p(2×2)-O/Ir(111) (0.25 ML, fcc hollow), surface Ir atom (bonded to 9 Ir, and to N of the adsorbate; 1.1 Å below the adsorbate-free surface's top heavy atom) beside reacted SiMe3(NMe2) (split into C4H12NSi (on Ir and O) and CH3 (on O)), surface coverage 0.98 nm⁻² by r²SCAN+rVV10 (remark: other products may be lower) → shortest bond length Ir-Ir 2.70 Å, longest bond length Ir-Ir 2.82 Å, bond length Ir-N (to the adsorbate) 2.34 Å